At the DFT-LDA level, ZrSe in P6_3mc shows a ΔHf of -0.91 eV/atom.
According to TPSS, V2NP in P6_3/mmc has a ΔHf of -0.92 eV/atom.
At the MACE-MPA-0 (machine-learned potential) level, Au2PdZn in P4/mmm shows a ΔHf of -0.19 eV/atom.
At the GGA-PBEsol level, K3LuBr6 in R3 shows a ΔHf of -1.92 eV/atom.
At the r²SCAN level, CaAuAl6 in P4/mmm shows a ΔHf of -0.33 eV/atom.
According to r²SCAN, NbRh2Al3 in P4/mmm has a ΔHf of -0.89 eV/atom.
According to AM05, CdHgMn2Te4 in P3m1 (remark: not the ground state; doubtful: it includes the strain energy of another functional's geometry) has a ΔHf of -0.08 eV/atom.
At the GGA-PBEsol level, Hf3Zr3Rh4Cu2 in I4/mmm shows a ΔHf of -0.58 eV/atom.
According to r2SCAN+rVV10, V6RuCo in Pm-3 has a ΔHf of -0.22 eV/atom.
According to GGA-PBEsol, La4Pt2CuAg5 in Fmm2 has a ΔHf of -0.44 eV/atom.
According to SevenNet-0 (machine-learned potential), LiBiTi2O6 in P4mm has a ΔHf of -2.49 eV/atom.
At the r²SCAN level, Ba3Cu2AgO6 in C2/m shows a ΔHf of -1.75 eV/atom.
According to AM05, YSc3Pd4 in P4/mmm (remark: doubtful: it includes the strain energy of another functional's geometry) has a ΔHf of -0.85 eV/atom.
At the GGA-PBEsol level, Li2Sr2PAs in P-6m2 shows a ΔHf of -1.01 eV/atom.
According to PET-OMAD-S (machine-learned potential), Cu2HgSiS4 in I-42m has a ΔHf of -0.45 eV/atom.
At the r²SCAN level, BaSrC2O6 in P2_1/m shows a ΔHf of -2.45 eV/atom.
At the TM level, Cs2NaInCl6 in Fm-3m shows a ΔHf of -1.85 eV/atom.
At the optB88-vdW level, NbAsS in Immm shows a ΔHf of -0.77 eV/atom.
At the vdW-DF-C09 level, ordered Ga0.5Al0.5As in C2/m shows a ΔHf of -0.21 eV/atom.
According to DFT-LDA, HfRh6Ga in P4/mmm (remark: doubtful: it includes the strain energy of another functional's geometry) has a ΔHf of -0.50 eV/atom.
At the PET-OMat-S (machine-learned potential) level, ScLa2 in I4/mmm shows a ΔHf of 0.07 eV/atom.
According to GGA-PBEsol, HfPdGeSi in Pmn2_1 has a ΔHf of -0.47 eV/atom.
At the r2SCAN+SOC level, PbGe7 in I-42m (remark: doubtful: it includes the strain energy of another functional's geometry) shows a ΔHf of 0.09 eV/atom.
According to SCAN, PtAg2 in I4/mmm has a ΔHf of 0.00 eV/atom.